Computed values

Ga4AlP2As3 (space group Imm2), -2.4% biaxial strain in the (010) plane | DFT (r2SCAN) | electron effective mass m*: 0.36 m_e
Co3Si (space group P6_3/mmc) | DFT (r2SCAN) | formation energy per atom: -0.18 eV atom⁻¹
CsMg3ZnPAs2 (space group Pmm2), -1% biaxial strain parallel to (010) | hybrid DFT (HSE06) | calculated lowest direct bandgap: 1.652 eV | hole effective mass (harmonic mean over directions): 0.422 m_e | median energy of optical excitations: 4.771 eV
Mn4FeIr3 (space group I4/mmm) | DFT (r2SCAN) | total magnetic moment per atom: 1.88 μB/atom